Task: estimate the LAK result for TiHfMnIn₂S₆ (#5).
Answer: largest atomic spin magnetic moment 4.356 μ_B

Task: estimate the DFT-HSE06 result for Ag₂PtBa₄ (#12).
Answer: density of electronic states g(E) within roughly 0.2 eV on either side of the Fermi level 0.492 states/eV per atom

Q: What does DFT-HSE06 give for a (0001)-oriented film of AgPd₂Sc₄ (with a thickness of about 15 Å, orientation given in the ordered crystal's own axes)?
A: The work function Φ is 2.75 eV.

Q: What does DFT-HSE06 give for HgCdTe₂ (#156)?
A: The theoretical largest gap near E_F is 0.552 eV and the theoretical gap between the highest occupied and lowest unoccupied levels is 0.552 eV.

Q: What does HISS give for the (001) surface of LaCrS3 (Pnma) (13.0 Å film)?
A: The valence band maximum below the vacuum level is 5.36 eV.

Task: estimate the rev-vdW-DF2 result for a (110)-oriented surface of Ba₂Se₃ (#109) (10.7-Å-thick slab) (remark: doubtful: it includes the strain energy of another functional's geometry).
Answer: surface energy σ 0.48 J m-2

Task: estimate the DFT (LDA) result for the (110) surface of IrNiCu2 (P4mm) (3.7 Å film) (remark: doubtful: it includes the strain energy of another functional's geometry).
Answer: surface energy σ 3.09 J m-2

Task: estimate the PET-OMat-S (machine-learned potential) result for Al₄NiSc₂Ge₂ (#139).
Answer: VRH shear modulus G 52.14 GPa, Hill Young's modulus E_H 131.2 GPa, elastic tensor component C11 157.8 GPa, elastic tensor component C12 51.08 GPa, elastic tensor component C13 54.44 GPa and elastic tensor component C33 181.8 GPa

Q: What does DFT-HSE06 give for the (001) surface of Mg2SiO4 (Fddd) (5.4 Å film)?
A: The average distance from each atom to its closest neighbor is 1.747 angstrom, the vertical distance between the film's topmost and bottommost nuclei is 4.170 angstrom and the minimum distance between any two atoms is 1.623 angstrom.

Task: estimate the r2SCAN+SOC result for a 2D sheet of TaPt₃TeSe₇ (remark: doubtful).
Answer: work function Φ 4.69 eV

Q: What does DFT-r2SCAN give for Pb₂WMoHf₄ (#123)?
A: The density of electronic states g(E) within roughly 0.4 eV on either side of the Fermi level is 0.461 states/eV per atom and the E_mix (ref. Hf₂MoPb and Hf₂WPb, both P4/mmm) is -0.253 meV/atom.

Q: What does DFT-HSE06 give for neutral vanadium on the tantalum site (site 1 of 2) in NbTa₄VC₆ (#164) (pure-element reservoirs, 48-atom supercell) (remark: doubtful: it includes the strain energy of another functional's geometry)?
A: The E_form is 0.57 eV.